First-principles data

LiAg2Al in Fm-3m, #225, relaxed using the r2SCAN functional; HSE06 + Boltzmann transport with a constant mean free path (remark: not checked against measurements); transverse Lorentz-force magnetoresistance Δρ/ρ (mean over three axes, B × MFP = 100 T nm) 0.56 %; transverse Lorentz-force magnetoresistance Δρ/ρ (mean over three axes, B × MFP = 1000 T nm) 18 %; longitudinal Lorentz-force magnetoresistance Δρ/ρ0 (three-axis mean, B × mean free path = 100 T nm) 0.20 %; longitudinal Lorentz-force magnetoresistance Δρ/ρ0 (three-axis mean, B × mean free path = 1000 T nm) 8.1 %
gaseous MoO2H, name: hydridodioxomolybdenum; CCSD(T)//ωB97X-D3(BJ) (remark: not checked against measurements); vertical ionization potential 9.04 eV; adiabatic ionization energy (rearranged cation) 8.17 eV; vertical electron affinity 1.66 eV; adiabatic electron affinity (EA_a) 2.21 eV; anion vertical electron detachment energy (VEDE) 2.70 eV
gaseous RuCl2(OH), name: dichloro(hydroxo)ruthenium; ωB97M-V//ωB97X-D3(BJ) (remark: a ground state's spin is unsure); Ru 4d contribution to the orbital from which the electron is removed in vertical ionisation 77 %; Cl 3p contribution to the orbital from which the electron is removed in vertical ionisation 15 %; Ru 5s contribution to the orbital from which the electron is removed in vertical ionisation 6 %; r_rms (ionized orbital, vertical ionization) 1.3 Å
amorphous In-Ga-Zn-O (In:Ga:Zn = 3:1:1), O atom (bonded to 3 In; to 4 In without the defect; 2.96 Å from the defect) at an O vacancy (charge 0; the missing O was bonded to 1 In and 3 Zn; nearest metals In at 1.2 Å, Zn at 2.0 Å, Zn at 2.4 Å, Zn at 2.8 Å and Zn at 3.3 Å); HSE06 on r²SCAN geometries (remark: such values missed their lab check; a learned potential made the glass); ¹⁷O QCC (C_Q) -3.18 MHz
reaction HNO3(g) → NO3(g) + H(g), parent molecule: nitric acid; r²SCAN-D4//ωB97X-D3(BJ) (remark: not checked against measurements); bond cleavage energy at 0 K 3.98 eV
single gas-phase pair of neutral H and Li atoms, most stable electronic state found; scalar-relativistic r²SCAN; energy of the highest occupied orbital at an internuclear distance of 1.2 Å -4.66 eV
amorphous InGaZnO4 (cooled at 3 K/ps), O atom (bonded to 1 In and 2 Ga; 3.24 Å from the defect) at an O vacancy (charge 0; the missing O was bonded to 1 In, 1 Ga and 2 Zn; nearest metals Zn at 1.4 Å, Zn at 1.7 Å, In at 2.3 Å, Ga at 2.7 Å and Ga at 3.1 Å); DFT-r2SCAN (remark: not checked against measurements; a learned potential made the glass; includes a lasting rearrangement of the glass; with the core hole its sign may differ); O 1s XPS binding energy shift (initial-state approximation) referenced to the mean of all O sites in the defect-free film 0.48 eV; change in the atom's initial-state O 1s binding energy on introducing the defect 0.23 eV
amorphous SiO2 surface at a coverage of 4.1 Si-CH3 groups per nm², O atom (in C11H20O2; bonded to C, and to Si of the surface; accepting an H bond from O) of reacted 2,2,6,6-tetramethyl-3,5-heptanedione (enol) (turned into C12H23O2 (with CH3 from the slab, on Si)), surface concentration Γ = 0.34 nm⁻²; r²SCAN ΔSCF on r²SCAN+rVV10 geometries (remark: its lab check passed, but had no case like this; one small patch, and a learned potential made the glass; other products may be lower); O 1s core-level binding energy (CLBE, from the surface's pre-adsorption vacuum level, aligned to one measured peak) 537.12 eV; XPS chemical shift of O 1s from the substrate component -0.22 eV; initial-state O 1s chemical shift referenced to the substrate signal 0.03 eV; relaxation contribution to the O 1s chemical shift with respect to the substrate peak -0.25 eV
MoCpN(CO)2 adsorbed on Mo(110); r²SCAN+rVV10//rev-vdW-DF2 (remark: the same calculation in rev-vdW-DF2 missed its lab check); formation energy w.r.t. Mo(s) + CH4(g) + H2O(g) + NH3(g) + H2(g) 4.50 eV
interstitial H at the Σ7 (321)[-111] symmetric tilt grain boundary in CsCl-type RuAl, 1.0 solute atoms per nm²; DFT-PBEsol (remark: not checked against measurements); segregation energy from the same sort of site in bulk RuAl (negative if bound) at the most stable site -0.42 eV
lone Al adatom at a square-microfaceted A step on Pt(111); DFT-PBEsol (remark: the same calculation in r2SCAN+rVV10 missed its lab check on barriers); hop barrier on the terrace at the top of the step 0.238 eV; migration barrier along the step bottom, by hopping 0.803 eV; descent saddle-point energy for the hop mechanism, relative to the upper-edge adsorption site 0.495 eV; Ehrlich–Schwöbel barrier via hopping (saddle-point energy at the step minus that on the terrace) 0.169 eV; push-out barrier for step descent, from the upper edge 0.294 eV; ESB for descent by exchange (descent transition state relative to terrace transition state) -0.033 eV
monoclinic hafnium dioxide in P2_1/c, #14, interstitial tantalum atom (Ta_i); DFT-r2SCAN (remark: this charge state isn't settled); nearest-neighbor Ta-O distance (charge state +3) 2.02 Å
amorphous Si3N4 with 4.3 F and 4.3 NH per nm², surface Si atom (bonded to F and 2 N, and to O of the adsorbate; 0.7 Å below the adsorbate-free surface's top heavy atom) beside reacted H2O (split into OH (on Si) and H (on N)), surface concentration Γ = 0.86 nm⁻²; HSE06 ΔSCF on r²SCAN+rVV10 geometries (remark: its lab check passed, but had no case like this; one small patch, and a learned potential made the glass; the surface is metastable, as it has a lower form; other products may be lower); Si 2p3/2 core-level binding energy (CLBE, from the surface's pre-adsorption vacuum level, aligned to one measured peak) 108.33 eV; XPS chemical shift of Si 2p3/2 from the substrate component 1.24 eV
amorphous Ga2O3, O atom (neighbours Ga at 1.88 Å (which has 4 O), Ga at 1.89 Å (4 O), Ga at 1.95 Å (5 O); 1.97 Å from the defect) at an O vacancy (charge +2; the missing O was bonded to 2 Ga; nearest metals Ga at 2.4 Å, Ga at 2.7 Å, Ga at 3.0 Å, Ga at 3.3 Å and Ga at 3.5 Å), broadening = 1 eV, energy calibrated to expt. ZnO peak; r²SCAN with half a core hole (remark: not checked against measurements; a learned potential made the glass); O K-edge absorption cross section at the 1st of 3 peaks 1.46 Mb; absolute height of the 2nd of 3 peaks in the oxygen K-edge absorption spectrum 0.83 Mb; oxygen K-edge X-ray absorption cross section at peak 3 of 3 0.81 Mb
amorphous In-Ga-Zn oxide (In:Ga:Zn = 2:1:3), O atom (bonded to 2 In and 2 Zn at 1.97 to 2.22 Å), defect-free, quenched sample 1; LAK on r²SCAN geometries (remark: such values missed their lab check; a learned potential made the glass); ¹⁷O QCC (C_Q) -2.34 MHz
(001)-oriented SrVO3/P4mm-KNbO3/SrVO3 heterostructure with VO2-terminated electrodes under short-circuit boundary conditions, 17 cation planes thick, ending in KO, cubic perovskite SrVO3 strained to fit the film, abrupt single-domain model, at the interface that the polarization points away from; r²SCAN+rVV10 (remark: not checked against measurements); areal density of contacts between potassium in the film and vanadium in the electrode 25.4 per nm²; closest K(film)···V(electrode) contact 3.34 Å; mean separation of film K and electrode V atoms in contact across the interface 3.34 Å; areal density of contacts between potassium in the film and strontium in the electrode 6.3 per nm²; shortest distance from a film potassium atom to an electrode strontium atom 3.68 Å; mean separation of film K and electrode Sr atoms in contact across the interface 3.68 Å
ethylbenzene-covered Ru(10-11), 1.59 nm² cell, PhEt: ethylbenzene; rev-vdW-DF2; work function at an adsorbate density of 0.6 nm⁻² 4.45 eV; average Bader charge per adsorbate at a coverage of 0.6 nm⁻² -0.49 e; work function at an adsorbate density of 1.3 nm⁻² 3.95 eV; average Bader charge per adsorbate at a coverage of 1.3 nm⁻² -0.49 e; work function at an adsorbate density of 1.9 nm⁻² 3.63 eV; average Bader charge per adsorbate at a coverage of 1.9 nm⁻² -0.55 e
[WO2F2(OH)(H2O)]- (solvent: water), octahedral coordination, spin singlet; B3LYP-D4/C-PCM with 12 explicit outer waters; W–F bond length (avg.) 2.011 Å; average W=O bond length 1.743 Å; average W–O(hydroxide) bond length 1.941 Å; mean tungsten–oxygen distance for inner-sphere water ligands 2.296 Å; number of H-bonds donated to outer-shell waters 3; number of HOH···solute hydrogen bonds from the outer waters 6
asymmetric 52.2° grain boundary (5 -11 3)/(-5 -9 7) (Σ31) in CsCl-type RhAl; PBEsol + Landauer transport (remark: the same calculation in r2SCAN missed its lab check on pure metals' clean boundaries; may depend on the cell's size; a form of nearly equal energy has another resistance; may not be converged); specific resistance (resistance × area) 4.59 fΩ m²; average electron reflection coefficient, incident from the (5 -11 3) grain 67.2 %; average electron reflection coefficient, incident from the (-5 -9 7) grain 66.1 %; Landauer conductance per unit area 0.1453 ×10¹⁵ S/m²
In-substituted SiGe (F-43m, 0.926% In occupancy on the Si site, 2.2×10²⁰ cm⁻³), neutral dopants arranged periodically in an ordered alloy, cell fixed to the undoped r2SCAN cell; DFT-r2SCAN (remark: the same calculation in HSE06 missed its lab check); spin-orbit-induced change in the Drude effective mass of the dopant-free host with the same number of holes in rigid bands 18 %
the reaction TiNBr2* → TiNBr* + Br* on N/Ti-terminated TiN(100); harmonic transition-state theory on optB88-vdW//rev-vdW-DF2 (remark: the same calculation in rev-vdW-DF2 missed its lab check on barriers; the saddle has no imaginary mode on a rigid slab); base-10 logarithm of the forward reaction rate constant in s⁻¹ at 200 °C -1.2; base-10 logarithm of the forward reaction rate constant in s⁻¹ at 300 °C 1.3; base-10 logarithm of the forward reaction rate constant in s⁻¹ at 400 °C 3.0; log10 of the site-normalized backward rate constant in s⁻¹ at unit coverages, 300 °C 9.9
a shorted capacitor of wurtzite Zn0.67Mg0.33O (0001) between N-ended NbN(111) electrodes, 8 cation planes thick, ordered alloy with zigzag chains of the rarer cation, rock-salt NbN strained to fit the film, abrupt single-domain model; PBEsol on r²SCAN+rVV10 geometries (remark: the same calculation in r2SCAN+rVV10 missed its lab check; an electrode reconstructed; a band edge is near the Fermi level in r2SCAN+rVV10, so carriers may spill into the film; includes any change in the interface's bonding); n-type SBH difference between polarization states (away from minus toward the electrode) -0.17 eV
Cu (copper) in Fm-3m, #225, Ti_Cu + N_i defect complex, 108-site supercell, pair separation 4.09 Å, 1 common host neighbor, N coordinated by 6 Cu; DFT-r2SCAN; change in relaxation volume upon pair formation -0.1 Å3; greatest distance moved by a host atom 0.17 Å; q_Bader(Ti) 1.39 e; shortest titanium-copper distance 2.53 Å; distance of the titanium atom from its nominal lattice position 0.04 Å; q_Bader(N) -1.21 e
otherwise H-covered Si(001)-(2×1) with SB steps (nonrebonded), reaction SiH3CH3(g) → SiH3* + CH3* (dissociative adsorption) at two neighbouring atoms of a step's edge (bare Si and bare Si), 4.73 nm² slab cell; transition-state theory on r²SCAN+rVV10 (remark: this method missed its lab check on barriers; a spin crossing wasn't calculated); log10 of the number of barrier crossings per second per free site from the gas at 1 Torr, 400 °C -5.6; log10 of the number of barrier crossings per second per free site from the gas at 1 Torr, 600 °C -3.9; log10 of the number of barrier crossings per second per free site from the gas at 1 Torr, 800 °C -2.8; log10 of the number of barrier crossings per second per free site from the gas at 1 Torr, 1000 °C -2.0; log10[k(400 °C)/s⁻¹], starting from the adsorbed state 2.4; log10[k(600 °C)/s⁻¹], starting from the adsorbed state 4.4
tetragonal (P42/nmc) HfO2 with Al on 12.5% of the cation sites and compensating vacancies on 3.12% of the O sites, with the dopants filling adjacent cation planes in turn, normal to the polar phase's b axis, stress-free, Hf28Al4O62 cell; DFT-r2SCAN (remark: the same calculation in r2SCAN+rVV10 missed its lab check; the tetragonal cell is distorted, and is tetragonal only on average); mean static dielectric constant at fixed strain 32.4; minimum principal static dielectric constant (clamped, constant strain) 23.4; intermediate principal component of the static permittivity tensor (clamped) 34.3; highest principal static relative permittivity at constant strain 39.5
Ru on Ni's site in amorphous Ni50Zr50, mean over sites; DFT-r2SCAN (remark: a learned potential made the glass); QTAIM charge of Ru -1.95 e; Bader region volume of the Ru atom 23.6 Å3; magnetic moment of Ru 0.0 Bohr magnetons; NN distance around Ru 2.57 Å
gaseous Si(vinyl)Cl2, name: dichloro(vinyl)silicon; ωB97X-D3(BJ); E_ZPE 1.265 eV; lowest harmonic vibrational frequency 86 cm-1; ω_max (harmonic) 3240 cm-1
the gas-phase insertion SiF4 + SiCl2 → SiCl2FSiF3; ωB97M-V//ωB97X-D3(BJ); Eckart κ(T) for the highest transition state at T = 100 °C 1; Eckart κ(T) for the highest transition state at T = 200 °C 1; Eckart κ(T) for the highest transition state at T = 300 °C 1; Eckart κ(T) for the highest transition state at T = 400 °C 1
theta-tantalum(III) nitride, diffusion of interstitial hydrogen, path: the lowest for long-range travel along one line; DFT-r2SCAN (remark: a doubtful electronic state; not checked against measurements); lowest principal component of the activation elastic dipole tensor, transition state minus the orientation average of the ground state (positive if the crystal expands) -6.1 eV; intermediate principal component of the activation elastic dipole, saddle point minus orientation-averaged ground state (positive if it expands the crystal) -0.6 eV; maximum eigenvalue of the elastic dipole difference P_saddle − ⟨Pgs⟩, with ⟨ ⟩ the average over orientations (positive = expansive) 7.0 eV
rock salt magnesium monoxide, hydrogen at the oxygen position (HO), charge +1, defect conc. 1E20 cm-3, w/o free-carrier scattering; PBEsol (partly with r²SCAN force constants) + T-matrix and Boltzmann transport (remark: the same calculation in r2SCAN missed its lab check on dopants that give free carriers; the defect's scattering is probably a little low); average defect scattering rate of 2 THz phonons from the force-constant difference alone 0.37 ns⁻¹; average defect scattering rate of 3 THz phonons from the force-constant difference alone 1.8 ns⁻¹; average defect scattering rate of 4 THz phonons from the force-constant difference alone 4.8 ns⁻¹; average defect scattering rate of 6 THz phonons from the force-constant difference alone 69 ns⁻¹; average defect scattering rate of 8 THz phonons from the force-constant difference alone 49 ns⁻¹; average defect scattering rate of 12 THz phonons from the force-constant difference alone 100 ns⁻¹
polar orthorhombic (Pca21) ZrO2 with Y on 3.12% of the cation sites and Ta on 3.12% of the cation sites, stress-free, one quasi-random Zr30YTaO64 cell; r²SCAN+rVV10 (remark: not checked against measurements); a-axis length 5.273 Å; unit-cell parameter b 5.065 Å; c-axis length 5.087 Å
hydrogen interstitial defect in amorphous In-Ga-Zn oxide of metal composition In:Ga:Zn = 1:3:6, mean of the values at the individual sites; DD-PBE0 + transition-state theory with r²SCAN prefactors (remark: a learned potential made the glass; not checked against measurements); log₁₀ Γ (Γ in s⁻¹), minimum-barrier O-to-O proton hop, charge +1, T = 100 °C 4.3; log₁₀ Γ (Γ in s⁻¹), minimum-barrier O-to-O proton hop, charge +1, T = 250 °C 6.8; log₁₀ Γ (Γ in s⁻¹), minimum-barrier O-to-O proton hop, charge +1, T = 400 °C 8.2